DFT results

DFT-PBEsol run on Cu2NF in P-4m2, C substituting for N, 1 in 8 finished: density of states within about 0.4 eV of the Fermi energy = 0.339 states/eV per atom
RPBE run on TaNb2V3N6 in P-6m2, C substituting for N (next to 3 Nb and 3 Ta), 16.7% C finished: density of states within about 0.4 eV of the Fermi energy = 0.334 states/eV per atom
DFT-PBEsol run on orthorhombic aluminum tantalum oxide AlTaO4 in #36 finished: E_form = -2.72 eV atom⁻¹
PBE+D3(BJ) run on orthorhombic AgF2, 2D sheet, 1L finished: work function φ = 7.07 eV
DFT-PBEsol run on cubic SnSi3C4 in #215 finished: E_form = 0.07 eV atom⁻¹
DFT (r2SCAN) run on Pb4S3Se in Pmmm, I substituting for Se, 1 in 4 (remark: doubtful) finished: energy of substitution = 1.06 eV
r2SCAN+D3(BJ) run on monoclinic Sb4Se3Te3 in #6, 2D sheet, thickness of 2 layers finished: conduction band minimum below the vacuum level = 4.19 eV
PBE+D3(BJ) run on monoclinic titanium tin sulfide TiSnS4 in #10, Nb at the Ti position, substituted fraction x = 1/4 finished: unit-cell edge length a = 5.633 angstrom, unit-cell edge length b = 3.511 angstrom, c-axis length = 6.296 angstrom, mean distance between the dopant and its 6 nearest neighbours = 2.472 angstrom, relative change in volume per atom = 1.387 %
DFT (r2SCAN) run on monoclinic palladium bismuth selenide Pd3Bi2Se2 in #12 (remark: doubtful: it includes the strain energy of another functional's geometry) finished: E_form = -0.38 eV atom⁻¹
PW91 run on orthorhombic tungsten molybdenum silicide W3MoSi8 in #65 finished: density of states within about 0.4 eV of the Fermi energy = 0.134 states/eV per atom
PET-MAD-S 1.6 (machine-learned potential) run on Ti6CN5 in P-1, F substituting for N (site 1 of 3), 1 in 10 finished: energy of substitution = -0.32 eV
rSCAN run on tetragonal Li4NH in #88, (001) face, 7.4 Å thick film (remark: doubtful: it includes the strain energy of another functional's geometry) finished: surface energy per unit area = 0.87 J m-2
GFN1-xTB (tight binding) run on cubic Si4Ge3C in #215, P at the Ge position, substituted fraction x = 1/12 finished: density of states within about 0.4 eV of the Fermi energy = 0.107 states/eV per atom
DFT-PBEsol run on orthorhombic NbNi3 intermetallic in #59, (100) face, 6.3 Å thick film finished: work function φ = 4.81 eV
PW91 run on tetragonal potassium cobalt manganese arsenide KCoMnAs2 in #119, (100) face, 7.6 Å thick film finished: net spin moment = 0.61 μ_B/atom
r2SCAN+D3(BJ) run on trigonal hafnium niobium sulfide HfNbS4 in #164, neutral vacancy on the Hf sublattice, 24-atom host supercell, chemical potentials taken from the elemental phases finished: defect formation energy = 9.62 eV
DFT (LDA) run on orthorhombic WGeSi in #63, (001) face, 6.9 Å thick film finished: density of states within about 0.2 eV of the Fermi energy = 0.661 states/eV per atom
DFT-PBEsol run on tetragonal Ti4CN in #119 finished: V/N = 12.7 Å³ per atom
hybrid DFT (HSE06) run on trigonal aluminum gallium nitride Al5GaN6 in #157, Cd at the Al position (site 2 of 2), 6.67% Cd substitution finished: theoretical largest energy gap near the Fermi level = 3.769 eV, theoretical energy gap between occupied and unoccupied states = 0.000 eV, maximum atom-resolved spin moment = 0.178 Bohr magnetons
DFT (LDA) run on CsRbNaScF6 in F-43m finished: conduction-band effective mass = 6.28 mₑ
DFT-PBEsol run on monoclinic gallium aluminum arsenide Ga2AlAs3 in #8, Ge at the As position (next to 1 Al and 3 Ga), doped at 1 in 15, biaxially strained by -1% in the (001) plane finished: unit-cell edge length a = 6.997 angstrom, unit-cell edge length b = 11.91 angstrom, c-axis length = 3.973 angstrom, mean distance between the dopant and its 4 nearest neighbours = 2.425 angstrom, relative change in volume per atom = 0.291 %
DFT-PBE run on trigonal Ge2Si in #156, In at the Ge position (site 6 of 8), 12.5% In substitution (remark: doubtful) finished: total spin magnetic moment of the cell = 0.143 Bohr magnetons, maximum atom-resolved spin moment = 0.036 Bohr magnetons
DFT (r2SCAN) run on tetragonal ThBi2 intermetallic in #129, (100) face, 9.0 Å thick film finished: avg. NN distance r_NN = 3.207 angstrom, film thickness t from the outermost nuclear positions = 7.838 angstrom, shortest nearest-neighbor distance = 3.142 angstrom
DFT (r2SCAN) run on trigonal GeSi2C2Sn in #156, Al at the Si position (site 2 of 4), substituted fraction x = 1/12 finished: energy of substitution = 0.05 eV